Compound & Symmetry & System & Functional & Remark & Result \\
\hline
Si-H oxidation of SiF3-H by ClO⁻(aq) & - & stepwise oxidative pathway, 1 M etchant, 3 added explicit waters & r²SCAN-D4/SMD//B3LYP-D4 & this method missed its lab check & Gibbs energy of the first intermediate relative to the separated reactants (adduct, 25 °C) -26.5 kJ/mol; Gibbs energy of the second transition state relative to the separated reactants (Si-O forms, 25 °C) -14.3 kJ/mol; Gibbs energy of the second intermediate relative to the separated reactants (adduct, 25 °C) -13.8 kJ/mol; Gibbs energy of the third transition state relative to the separated reactants (H-O forms, Si-H breaks and O-Cl breaks, 25 °C) -6.4 kJ/mol; Gibbs energy of the product complex relative to the separated reactants (25 °C) -420.7 kJ/mol \\
NH2O⁻ attack on a SiH2(GeH3)-GeH3 cluster representing SiGe with Si–Ge bond rupture in aqueous medium & - & 3 additional explicit H₂O, etchant at 1 mol L⁻¹, associative reaction path & ωB97M-V/C-PCM//B3LYP-D4 & this method missed its lab check; no saddle was found, so a constrained structure stands in for it; in ωB97M-V/SMD it lies below a neighboring minimum, so is no barrier from that side & Gibbs energy of the second transition state relative to the separated reactants (Si-Ge breaks, 25 °C) -1.7 kJ/mol \\
Si(111) terminated with one Cl per outermost Si atom & - & etch step (*Si)2SiCl2 + H(g) → (*Si)SiHCl2 + *Si• (H• breaking the Si-Si back bond; once the site has reacted with 1 Cl2), 1.15 nm² slab cell & HSE06-D3(BJ)//r²SCAN+rVV10 & not checked against measurements; an adsorbed atom starts beneath the surface; includes the strain of a crowded layer & adsorption energy before reaction (negative if bound) -0.03 eV \\
amorphous oxide with a metal composition of In:Ga:Zn = 3:1:2 & - & In atom (bonded to 6 O; 3.77 Å from the defect) at an O vacancy (charge +2; the missing O was bonded to 1 In, 1 Ga and 1 Zn; nearest metals Zn at 1.8 Å, Ga at 2.0 Å, In at 2.6 Å, In at 3.3 Å and In at 3.4 Å) & HSE06 on r²SCAN geometries & such values missed their lab check, which had only other elements; a learned potential made the glass; the structure isn't a minimum in HSE06 & quadrupole coupling C_Q of ¹¹⁵In 229 MHz \\
Al(CH3CH(CH2)CH3)2(Me-AMD) adsorbed on the Al/Sc-terminated Al3Sc(111) surface & - & Me-amd: N,N'-dimethylacetamidinate & rev-vdW-DF2 & this method missed its lab check on binding energies & harmonic free energy of adsorption at 10 Pa (200 °C) 0.08 eV \\
alpha-quartz SiO2 & - & Mg_Si–V_O, total spin moment of 0 μB in the +2 charge state and 1 μB in the +1 charge state, with a metastable structure in the +1 charge state & DD-r²SCAN & it has rearranged away from the named sites; a lower electronic state was found; an unsure charge correction; such values missed their lab check & vertical emission energy if radiative (electron capture at charge +2) 1.94 eV; vertical photoionization energy (hole release from charge +2) 8.64 eV \\
single layer PbSnTe2 of SnS type (upper: Sn and Te, lower: Pb and Te) & - & fixed-lattice homogeneous switching & r2SCAN & not checked against measurements & switching barrier 8.28 meV per 4-atom cell \\
non-crystalline Ga-Zn oxide of metal composition Ga:Zn = 1:1 & - & O atom (bonded to 1 Ga and 2 Zn; 2.93 Å from the defect) at an O vacancy holding two H (charge +2; as one H on metal and a hydroxyl; the missing O was bonded to 1 Ga and 2 Zn; nearest metals Ga at 1.7 Å, Zn at 2.1 Å, Zn at 2.1 Å, Zn at 2.9 Å and Zn at 3.8 Å) & LAK on r²SCAN geometries & such values missed their lab check; a learned potential made the glass & quadrupole coupling C_Q of ¹⁷O 4.43 MHz \\
reaction Ru(cyclo[CCHCHCHCH])(Cp)* → Ru(Cp)* + cyclo[CCHCHCHCH]* on Al/Ru-terminated RuAl(110) & - & - & harmonic transition-state theory on r²SCAN+rVV10//rev-vdW-DF2 & the same calculation in rev-vdW-DF2 missed its lab check on barriers; the barrier may be too low, as DFT didn't follow the whole path; the slab's lower magnetic state isn't used & log10 of the backward rate constant in s⁻¹ (300 °C, per site at unit coverages) 6.8 \\
bare Ge(100) p(2×2) surface with tilted dimers & - & Hf atom (in C6H18HfN3; bonded to 2 N and 2 H, and to 2 Ge of the surface) of the adsorbed product of the step Hf(NMe2)3* → Hf(NMe2)2* + NMe2* (earlier: Hf(NMe2)4 dissociates at its bond to NMe2), adsorption density 0.78 nm⁻² & HSE06 ΔSCF on r²SCAN+rVV10 geometries & not checked against measurements; the product may have lower forms; less sure, as electrons probably drifted into a level that the hole pulls down; less sure for a transition metal in a compound & core-level Hf 4f7/2 binding-energy shift (relative to Hf bonded to 4 N in gaseous Hf(NMe2)4) 0.66 eV \\
CoAl & Pm-3m & free-standing 2.11 nm diameter [100] nanowire, 88 atoms per repeat, as Al44Co44, 300 K, current along the wire & r²SCAN on rescaled PBEsol geometries & not checked against measurements; another spin state competes & ballistic conductance (Fermi level shifted by -0.2 eV) 22.9 G₀; ballistic conductance (Fermi level shifted by -0.1 eV) 22.3 G₀; ballistic conductance (Fermi level shifted by +0.1 eV) 23.2 G₀; ballistic conductance (Fermi level shifted by +0.2 eV) 23.7 G₀ \\
2H-AlN & - & Be_Al–Mg_Al, charge 0, spin 1, about C1 symmetry, nucleus: Al with 4 N at 1.87 to 1.90 Å, 1.89 Å from the atom with the most spin & r²SCAN on HSE06 geometries & - & quadrupole coupling eQVzz/h of ²⁷Al 4.92 MHz; net spin on the atom (in its Voronoi cell) -0.003 electrons \\
the reaction HF* → F* + H* on Pt(111) & - & - & harmonic transition-state theory on RPBE//rev-vdW-DF2 & - & log10 of the forward rate constant in s⁻¹ (200 °C) 0.8; log10 of the forward rate constant in s⁻¹ (300 °C) 2.4; log10 of the forward rate constant in s⁻¹ (400 °C) 3.6; log10 of the backward rate constant in s⁻¹ (300 °C, per site at unit coverages) 10.2; log10 of the reaction probability per collision from the gas (300 °C) -10.4 \\
cuprite (Cu2O) & - & interstitial N (N_i) diffusion, path: the lowest for long-range travel, charge +1 & HSE06 & a rival form or path lies close; the supercell may bias an open shell's anisotropy; not checked against measurements & slope of the migration barrier with tensile biaxial strain in the (001) plane (minimum over orientations) -15 meV/%; slope of the migration barrier with tensile biaxial strain in the (001) plane (maximum over orientations) 54 meV/%; slope of the migration barrier with tensile strain under uniaxial stress along [110] (minimum over orientations) -33 meV/%; slope of the migration barrier with tensile strain under uniaxial stress along [110] (maximum over orientations) 50 meV/% \\
amorphous In-Zn oxide (In:Zn = 5:1) & - & Zn atom (bonded to 5 O; 3.21 Å from the defect) at an O vacancy holding two H (charge 0; as two H on metals; the missing O was bonded to 2 In and 1 Zn; nearest metals Zn at 1.9 Å, In at 2.2 Å, In at 2.4 Å, Zn at 3.2 Å and In at 3.4 Å) & HSE06 on r²SCAN geometries & such values missed their lab check; a learned potential made the glass; the structure isn't a minimum in HSE06 & quadrupole coupling C_Q of ⁶⁷Zn -11.5 MHz \\
amorphous oxide with a metal composition of In:Ga:Zn = 2:3:1 & - & O atom (of a hydroxyl; neighbours Zn at 1.96 Å (which has 4 O), Zn at 2.13 Å (5 O); H at 0.970 Å; 0.97 Å from the defect) at interstitial H (charge -1; as a hydroxyl; nearest metals Zn at 2.3 Å, Zn at 2.4 Å, Ga at 2.5 Å, Ga at 2.6 Å and Zn at 2.7 Å) & LAK on r²SCAN geometries & such values missed their lab check; a learned potential made the glass; metals trap two of the electrons, and in HSE06 such forms are almost never as stable as charge +1 & quadrupole coupling C_Q of ¹⁷O -5.65 MHz; field-gradient asymmetry η 0.64 \\